LiMg6RhBe8Si16P32 (space group P1, No. 1)
functional: r2SCAN meta-GGA
total magnetic moment per atom: 0.00 μ_B/atom

Nb3Sb (space group Pm-3n, No. 223)
functional: r2SCAN meta-GGA
total magnetic moment per atom: 0.00 μ_B/atom